DFT results

compound  system  method  remark  result
clean (110) surface of molybdenum  reaction [C5H4N]* + Mo(cht)(CO)3 → [C5H4N]Mo(cht)(CO)2* + CO (Mo(cht)(CO)3 = tricarbonyl(cycloheptatriene)molybdenum) at a full inhibitor layer of pyridine (bound by pyridine → C5H4N* + ½ H2; 4.6 per nm²), slab cell with a surface area of 1.54 nm²  rev-vdW-DF2//r²SCAN+rVV10  not checked against measurements; a spectator ligand has slipped on or left its metal  ΔE_rxn (separated reactants → adsorbed products) 0.77 eV; reaction energy to the fully separated products, referenced to the separated reactants 2.83 eV
the reaction H2* → 2 H* on Ru(0001) precovered with 9.8 CO per nm²  1.02 nm² cell  optB88-vdW//rev-vdW-DF2  not checked against measurements  ΔE_rxn (species adsorbed separately) -0.60 eV